Computed values

- bare amorphous Al2O3, reaction Al(Me2amd)* + H(Me2amd)(g) → Al(Me2amd)2* + H* (on O) (Me2amd = N,N'-dimethylacetamidinate) at a top Al atom (originally bonded to 3 O), 1.11 nm² cell: RPBE//r²SCAN+rVV10 (remark: not checked against measurements; a state may be metastable; crowded by its periodic images; one patch of a glass that a learned potential made) energy change on ligand uptake 0.50 eV
- α-AlF$_3$(01-12) plus one AlF$_3$ unit, reaction Al(hfac)2* + F* + Hhfac(g) → Al(hfac)3* + HF(g) at the added Al atom (originally bonded to 5 F), 1.92 nm² surface cell: RPBE//r²SCAN+rVV10 (remark: not checked against measurements; a state may be metastable; crowded by its periodic images) energy change on ligand uptake 1.08 eV
- a-HfO$_2$ with an areal fluorine density of 6.7×10¹⁴ cm⁻², reaction Hf* + F* + SiH4(g) → HfH* + SiH3F(g) at a top Hf atom (originally bonded to 5 F and 1 O), 1.19 nm² surface cell: ωB97M-V//r²SCAN+rVV10 (remark: not checked against measurements; one patch of a glass that a learned potential made; the surface is metastable, as it has a lower form) energy change on ligand uptake 0.95 eV
- HfF$_4$(100), reaction HfI2* + F* + SiI4(g) → HfI3* + SiFI3(g) at a top Hf atom (originally bonded to 6 F), 1.52 nm² surface cell: HSE06-D3(BJ)//r²SCAN+rVV10 (remark: not checked against measurements; a state may be metastable) energy change on ligand uptake 0.36 eV